| formula | symmetry | case | theory | remark | result |
|---|---|---|---|---|---|
| half-Heusler TiPtGe | F-43m, cubic | biaxially strained by +1.6% in the (001) plane | r2SCAN | - | ΔE vs. the undeformed cell 5.300 meV per atom; average in-plane stress (tensile positive) 3.110 GPa |
| Rb2HfBr6 | I4/m | - | r2SCAN | - | volume 34.6 Å3/atom |
| tetragonal YRhSi | P4/nmm, tetragonal | - | SevenNet-0 (machine-learned potential) | - | Voigt–Reuss–Hill shear modulus 37.81 GPa; VRH Young's modulus 100.3 GPa; C11 160.3 GPa; C12 93.53 GPa; C13 68.93 GPa; C33 112.4 GPa |
| rhombohedral Ru2CO | R3m, rhombohedral | - | HSE06 | doubtful: it includes the strain energy of another functional's geometry | E_f 0.12 eV atom⁻¹ |
| monoclinic Sr6In2GaSi3 | C2, monoclinic | - | r2SCAN | - | E_f -0.54 eV atom⁻¹ |
| orthorhombic Sn3PbSi2 | Imm2, orthorhombic | - | LDA | - | E_f 0.18 eV atom⁻¹ |
| tetragonal AuMnSb | P4/nmm, tetragonal | - | MACE-MPA-0 (machine-learned potential) | not the ground state | E_f 0.18 eV atom⁻¹ |
| BaCu2 | P6/mmm | - | LDA | - | B0 53 GPa |